wurtzite gallium nitride, defect pair of S at the N position and F at the N position
functional: HSE06
remark: shallow levels aren't counted
most positive stable charge state: 3 e
lowest stable charge state: 1 e

HZO (HfZrO$_{4}$) [Pc, monoclinic], defect pair of the O vacancy and La at the Hf position, ordered mixed crystal
functional: HSE06
remark: shallow levels aren't counted
most positive stable charge state: 2 e
lowest stable charge state: -3 e

diamond cubic silicon, defect pair of substitutional S and substitutional N
functional: HSE06
remark: shallow levels aren't counted
most positive stable charge state: 1 e
lowest stable charge state: 0 e

β-gallium oxide [C2/m, monoclinic], defect pair of Sn at the Ga position and Li at the Ga position
functional: HSE06
remark: shallow levels aren't counted
most positive stable charge state: 2 e
lowest stable charge state: -1 e